DFT results

compound	space group	case	theory	remark	result
Sc6Ga2N	Fm-3m	-	r²SCAN	the magnetic order is undecided	maximum on-site magnetic moment 0.08 μB; saturation magnetisation μ_0M_s 0.08 T; absolute value of the spin polarization at EF 4 %; magnetic energy difference ΔE = E_other − EFM (lowest-energy other order) 1 meV per magnetic atom
YMgCo4	F-43m, no. 216	double counting: fixed, bands: r2scan, kelvin: 600	r2SCAN+DMFT at 600 K with a fixed double counting, paramagnetic	-	band gap of the paramagnetic state from DMFT 0.0 eV; maximum persistent local moment μ_loc (one Cartesian component, paramagnetic DMFT) 0.43 μB; largest instantaneous local magnetic moment along one axis from DMFT 1.46 μB